Simulation summary

Br7 Cs3 Ge2 (I4/mmm)
functional: r2SCAN+rVV10
Br 4p-band center vs. VBM (occupied states): -3.02 eV